DFT results

crystal	system	functional	remark	⁶⁷Zn quadrupolar coupling constant C_Q [MHz]	electric field gradient asymmetry parameter
InGaZnO₄ in a low-density amorphous state at 5.53 g/cm³	Zn atom (bonded to 3 O; 3.21 Å from the defect) at an O vacancy (charge +2; the missing O was bonded to 2 In and 1 Zn; nearest metals Zn at 2.8 Å, In at 2.9 Å, Zn at 3.2 Å, In at 3.3 Å and Ga at 3.6 Å)	DFT-r2SCAN	such values missed their lab check; a learned potential made the glass	47.1	0.70